Calculated properties

[CCSD(T)//ωB97X-D3(BJ)] IrCl2 + Cl channel of gas-phase IrCl3 dissociation (remark: not checked against measurements): bond dissociation energy at 0 K = 2.39 eV
[PBE0-D3(BJ)//ωB97X-D3(BJ)] gas-phase dissociation PtMe2(cod) → PtMe(cod) + CH3, cod: 1,5-cyclooctadiene (remark: not checked against measurements): bond dissociation energy at 0 K = 2.99 eV
[CCSD(T)//ωB97X-D3(BJ)] removal of PF3 from gaseous Ru(CO)(PF3) to leave Ru(CO) (remark: not checked against measurements; some of this molecule's thresholds have a large triples correction; a ground state's spin is unsure): bond dissociation energy at 0 K = 1.89 eV
[ωB97M-V//ωB97X-D3(BJ)] gas-phase dissociation nPr → C2H5 + CH2, parent molecule: propyl radical (remark: not checked against measurements): bond dissociation energy at 0 K = 4.19 eV